amorphous SiO2 (OH/Si = 1/6, modeled as Si36O75H6), one NH3 molecule / PBE0-D3(BJ) on r²SCAN+rVV10 geometries (remark: not checked against measurements; the glass is a bond-switching model; in some cells what the saddle joins is unconfirmed, or the barrier is only a lower bound for its path, or a lower path may be missing, or one of the path's saddles is unconfirmed, so the barrier may be too low) / 5-cell median of the bottleneck energy on the easiest permeation path through the glass, relative to the permeant in vacuum 0.26 eV / median diffusion barrier over 5 cells (highest point on the lowest-barrier path through the glass, relative to the lowest-energy site) 0.99 eV
gaseous MnCp(CO)2(CNMe), CNMe: methyl isocyanide / PBE0-D3(BJ) / permanent electric dipole moment 4.39 D / HOMO level -5.95 eV / theoretical E_LUMO − E_HOMO 5.56 eV / zero-point correction 397.1 kJ mol⁻¹ / standard-state entropy at 298 K 484 J/(mol K) / harmonic frequency of the mode with the highest IR intensity 2253 1/cm
the gas-phase reaction NbF5(AsH3) → NbF5 + AsH3 / ωB97M(2)//PBE0-D3(BJ) (remark: not checked against measurements) / bond dissociation enthalpy, ΔH_298 39.9 kJ mol⁻¹
otherwise clean 2×1-reconstructed Si(001) with one P atom at the closest like top site that shares no bond with the site, reaction SiH2Cl* → SiH2* + Cl* (decomposition of an adsorbed fragment; the group's Cl moves to a surface Si atom that is three or more bonds from its site, and its Si atom bonds to a surface Si atom that is two bonds from its site) at the two atoms of one dimer (Si-SiH2Cl and Si-Cl), 2.36 nm² surface cell / r²SCAN+rVV10 (remark: this method missed its lab check on barriers; a state with two lone dangling bonds may have a lower, spin-polarized form) / Ea (relative to the path's starting point) 0.58 eV / effective energy barrier (largest climb from any state to any later state on the path) 0.58 eV
a-SiO2 with a surface OH coverage of 4.1 per nm², tricarbonyl(trimethylenemethane)ruthenium adsorbed on a full inhibitor layer of (tert-butyl)(dimethylamino)dimethylsilane (bound by SiMe2(tBu)(NMe2) + H* → SiC6H15* + C2H7N; 2.1 per nm²), less one molecule per cell,, 1.45 nm² supercell / rev-vdW-DF2//r²SCAN+rVV10 (remark: not checked against measurements; one patch of a glass that a learned potential made; the slab has a lower form) / molecular adsorption energy (negative if bound) -0.56 eV
Cl(ads) on tetragonal MoSi2(112) with Si termination and 9.7 F(ads) per nm² already present, surface cell area 1.24 nm² / rev-vdW-DF2 (remark: the surface itself rearranges; the layer rearranges into a higher form than its reference, and a lower one may exist; may include a further rebuilding of the surface) / smallest bond length between Cl of the adsorbate and Si of the surface 2.08 Å
Si-doped Ge (Fd-3m, 2.0×10²⁰ cm⁻³, 0.463 at.% substitutional Si), periodic dopants in the neutral charge state, lattice vectors of the r2SCAN-relaxed undoped host / r2SCAN / mean linear eigenstrain of the cell -0.022 % / fractional lattice constant change divided by dopant number density -1.07 Å^3
the gas-phase reaction HfCl3(OiPr) → HfCl3 + OiPr / r²SCAN-D4//PBE0-D3(BJ) (remark: not checked against measurements) / bond dissociation enthalpy, ΔH_298 502.9 kJ mol⁻¹
non-crystalline InGaZnO4, O atom (bonded to 1 In and 3 Ga; 3.15 Å from the defect) at an O vacancy holding one H (charge +1; as H on metal; the missing O was bonded to 2 In, 1 Ga and 1 Zn; nearest metals In at 2.0 Å, Zn at 2.1 Å, Ga at 2.2 Å, In at 2.8 Å and Zn at 3.2 Å) / LAK on r²SCAN geometries (remark: such values missed their lab check; a learned potential made the glass) / ¹⁷O quadrupolar coupling constant C_Q -2.65 MHz
bare W(110), tricarbonyl(cycloheptatriene)molybdenum adsorbed on a full inhibitor layer of (dimethylamino)trimethylsilane (bound by SiMe3(NMe2) → SiC5H14N* + ½ H2; 2.0 per nm²), less one molecule per cell,, 1.48 nm² cell / optB88-vdW//r²SCAN+rVV10 (remark: not checked against measurements; the adsorbed molecule has taken so much charge that it has all but reacted) / molecular adsorption energy (negative if bound) -5.09 eV
reaction Ir(CH3C(O)CHC(CH2)O)(CO)2* → Ir(CO)2* + CH3C(O)CHC(CH2)O* on Si-terminated IrSi(011) (axes b < a < c) / rev-vdW-DF2 (remark: this method puts whole depositions too far uphill; a bond is so stretched that an adsorbate may be little more than its pieces) / ΔE_rxn (species adsorbed separately) -1.35 eV
Cl_Ti point defect 4.2 Å beneath the Al-terminated (110) surface of γ-TiAl, indices given with respect to the four-atom unit cell / RPBE on rescaled rev-vdW-DF2 geometries (remark: the same calculation in rev-vdW-DF2 missed its lab check on pure metals) / substitution energy of Cl for Ti (Cl referenced to gas-phase HCl minus ½ H2, Ti to solid Ti) 2.68 eV
corundum (Al2O3), Rh at an interstitial site, in the q = -1 charge state / r2SCAN (remark: such values missed their lab check, which had only other elements) / Al 2p EB(defective) − EB(pristine) in the initial-state picture for an atom 1.9 Å from the defect centre -0.81 eV / Al 2p EB(defective) − EB(pristine) in the initial-state picture for an atom 2.0 Å from the defect centre -0.21 eV / Al 2p EB(defective) − EB(pristine) in the initial-state picture for an atom 2.1 Å from the defect centre -0.77 eV / Al 2p EB(defective) − EB(pristine) in the initial-state picture for an atom 2.3 Å from the defect centre -0.89 eV / Al 2p EB(defective) − EB(pristine) in the initial-state picture for an atom 3.0 Å from the defect centre 0.13 eV
H/Si(100)-(2×1) at 1 ML coverage (one H on each dimerized Si), band of the Si-H stretch of SiH bonded to three Si (2 modes per cell) at the reacting site after the step Si-H* + Si(nPr)Cl3 → Si-Si(nPr)Cl2* + HCl, cell area 1.2 nm² / r²SCAN+rVV10 (remark: the product may have lower forms) / ⟨d⟩ of the stretching bonds 1.489 Å / Cartesian force constant of the bonded pair projected onto the bond axis 16.4 eV/Å²
Cu2O(111) at zero adsorbate coverage, reaction Cu* + CH3OH(g) → Cu vacancy holding 1 H + Cu(OCH3)(g) at a top Cu atom (originally bonded to 1 O), 1.24 nm² surface cell / r²SCAN+rVV10 (remark: this method missed its lab check on which materials etch; its electronic state is in doubt) / net reaction energy per atom removed 2.96 eV
shorted parallel-plate capacitor made of (0001)-oriented WZ Al0.67Sc0.33N and (111)-oriented, nitrogen-terminated VN electrodes, idealized single-domain stack with sharp interfaces, film of 8 cation planes with minority cations ordered in zigzag chains, its in-plane lattice imposed on VN (NaCl prototype) / r²SCAN+rVV10 (remark: not checked against measurements) / bulk ⟨Δz⟩ (mean out-of-plane polar cation–anion offset) 0.50 Å
reactant complex of the gas-phase protolysis Rh(acac)(cod) + CH3OH → Rh(CH3O)(cod) + Hacac, singlet; Hacac: acetylacetone (enol), acac: acetylacetonate, cod: 1,5-cyclooctadiene / PBE0-D3(BJ)//ωB97X-D3(BJ) (remark: not checked against measurements) / H(298 K) − ΣH(free reactants, 298 K) -27.2 kJ mol⁻¹
gas-phase reaction Fe(CO)4(PEt3) → Fe(CO)4 + PEt3 / PBE0-D3(BJ) (remark: this method missed its lab check; a ground state's spin is unsure) / bond dissociation enthalpy, ΔH_298 213.8 kJ mol⁻¹ / ΔrS(298 K, 1 bar) 226 J/(mol K)
wurtzite ZnO [P63mc], Al on Zn's site next to a vacancy of Zn, in its lowest form at each charge / DD-r²SCAN (remark: not checked against measurements) / defect relaxation volume for q = 0 -1.0 Å^3 / dE_f/dε for biaxial strain in the (001) plane, tension positive, q = 0 -6 meV/% / rate of change of the formation energy with uniaxial-stress tensile strain along [100], q = 0, lowest value over orientations -15 meV/% / strain sensitivity of the defect formation energy under [100] uniaxial tensile stress, signed maximum over orientations (q = 0) 10 meV/%
reaction Rh(EtCp)(CO)2(g) + 41/2 O3(g) → Rh(s) + 9 CO2(g) + 41/2 O2(g) + 9/2 H2O(g) / CCSD(T) with measured sublimation enthalpies / enthalpy change of the reaction at 298 K -76.35 eV
HfO2 in the tetragonal P42/nmc structure with Al replacing 6.25% of the cations, charge-balanced by vacancies on 1.56% of the O sites, epitaxially strained to the (111) plane of the polar phase at -2% biaxial strain, in its own lowest-energy orientation, single Hf30Al2O63 SQS / LDA (remark: not checked against measurements; the tetragonal cell is distorted, and is tetragonal only on average) / theoretical band gap (counting any defect levels) 4.12 eV
Ni on the Al site at the Σ3 (112)[1-10] symmetric tilt grain boundary of CsCl-type RuAl, solute concentration per unit boundary area: 1.15 nm⁻² / r²SCAN + Landauer transport (remark: this method missed its lab check on pure metals' clean boundaries; a lower, rearranged form isn't counted; may not be converged) / added area-specific resistance vs. the undoped boundary 0.121 fΩ m² / RA 0.777 fΩ m² / mean reflection coefficient for electrons 51.4 % / areal Landauer conductance 0.6616 ×10¹⁵ S/m²
2L MoSe2 (3R, AbA/BcB), biaxial strain ε = +2%, site order: bottom to top, uppercase = anion / HSE06 on r²SCAN+rVV10 geometries (remark: not checked against measurements) / Γ-point valence band edge referenced to the upper vacuum level -5.487 eV / fraction of the VBM state localized on layer 1 from the bottom 47 % / fraction of the VBM state localized on layer 2 from the bottom 53 % / CBM energy at the K point referenced to the top-surface vacuum level -4.195 eV / layer-resolved CBM weight (layer 1, numbered bottom to top) 100 % / layer-resolved CBM weight (layer 2, numbered bottom to top) 0.00 %
isolated neutral K–Co atom pair, lowest-energy electronic state found / scalar-relativistic r²SCAN / highest occupied one-electron energy level at an internuclear separation of 1.8 Å -3.55 eV / highest occupied one-electron energy level at an internuclear separation of 2 Å -3.57 eV / highest occupied one-electron energy level at an internuclear separation of 2.2 Å -3.34 eV / highest occupied one-electron energy level at an internuclear separation of 2.4 Å -2.89 eV
electron-induced heterolytic cleavage WO2H2 → WO2H⁺ + H⁻ in the gas phase / ωB97M-V//ωB97X-D3(BJ) (remark: not checked against measurements) / thermochemical threshold Eth(0 K) 11.76 eV
V_O with added F near the a-HfO2/a-InGaZnO4 interface, 1.1 Å from interface 1 on the amorphous HfO2 side / HISS (remark: one site in one model; a nearby site is lower; a lower state of another sort isn't counted; a lower structure may be missing; includes a wider rearrangement of the stack; not checked against measurements) / energy released on binding a free F atom, with the Fermi level at the valence-band maximum of amorphous InGaZnO4 3.94 eV / E_bind of F (isolated-atom reference, positive = stable against loss of the atom), EF at mid-gap of amorphous InGaZnO4 5.72 eV / F binding energy with EF at the conduction band edge of a-InGaZnO4 (free-atom reference, positive = bound) 7.50 eV
amorphous HfO2 layer between (001)-oriented TiN electrodes with an additional 5.2 oxygen atoms per square nanometre, O atom (bonded to 1 Si at 1.66 Å and 2 Hf at 2.09 to 2.17 Å; bonded to the added Si; 3.9 Å into the amorphous HfO2 from the electrode's outer plane) at Si on Hf's site (3.1 Å into the amorphous HfO2 from the electrode's outer plane) in a stack / r2SCAN (remark: one small model of the interface; the stack has a lower, rebuilt form) / Bader partial charge q of oxygen (ground state) -1.50 e / number of extra electrons on the core-ionised atom in bands within approximately 1 eV of the Fermi level 0.00
C_Ni defect 4.2 Å beneath the Al/Ni-terminated (110) surface of NiAl, C moves off-site on relaxation / rev-vdW-DF2 (remark: this method missed its lab check on pure metals) / substitution energy with C referenced to gas-phase CH4 minus 2 H2 and Ni to ferromagnetic bulk Ni 4.49 eV
single interstitial Al atom in a-SrTiO3, charge state +3, EF at midgap, averaged over the lowest-energy site of each cell / r²SCAN+rVV10 on r²SCAN geometries (remark: not checked against measurements; a learned potential made the glass) / formation energy in the Al-rich limit (bulk Al reference) -4.33 eV / insertion energy relative to an isolated Al atom -8.07 eV
amorphous ternary oxide containing indium and gallium in a mole ratio of 1 to 1, O atom (bonded to 1 In and 2 Ga; to 2 In and 2 Ga without the defect; 3.60 Å from the defect) at interstitial H (charge -1; as a hydroxyl; nearest metals Ga at 2.4 Å, In at 2.6 Å, In at 2.7 Å, Ga at 2.8 Å and Ga at 2.9 Å) / r2SCAN (remark: such values missed their lab check; a learned potential made the glass; the structure isn't a minimum in HSE06; metals trap two of the electrons, and in HSE06 such forms are almost never as stable as charge +1; includes a lasting rearrangement of the glass) / ¹⁷O quadrupolar coupling constant C_Q 4.95 MHz / quadrupolar asymmetry parameter ηQ 0.52
monoclinic HfO2 [P21/c], Fe on Hf's site, charge 0, spin 2, about C1 symmetry, nucleus: O with 3 Hf at 2.09 to 2.19 Å and 1 Fe at 2.26 Å, 2.26 Å from the atom with the most spin / r²SCAN on HSE06 geometries (remark: the ground state is unsure; in a test radical the isotropic part was over 25% off the all-electron value) / a_iso(¹⁷O) -11.8 MHz / b(¹⁷O) in A∥ = a + 2b -3.16 MHz
B-Ta2O5, F at the O position, 8f position, CN = 2 (Ta), average neighbour distance 1.92 Å / HSE06 (remark: a further charge may be stable; this method missed its lab check) / highest stable charge state 1 e / lower end of the stable charge-state range 0.00 e